First-principles data

Formula & Case & Theory & Remark & Vertical level above valence band of 4H-SiC (charge 0 to -1) [eV] & Relaxation energy after the vertical transition (charge 0 to -1) [eV] & Vertical level above valence band of 4H-SiC (charge -1 to 0) [eV] & Relaxation energy after the vertical transition (charge -1 to 0) [eV] & Mass-weighted displacement ΔQ between the charge states (0/-1) [amu^½ Å] \\
\hline
near-interface Si dangling bond with three C back-bonds at SiO$_2$/4H-SiC(11$\bar{2}$0) & 0.8 Å on the 4H-SiC side of interface 2 & DFT-HSE06 & one site in one model; this method failed its lab check & 3.51 & 0.57 & 2.15 & 0.79 & 1.8 \\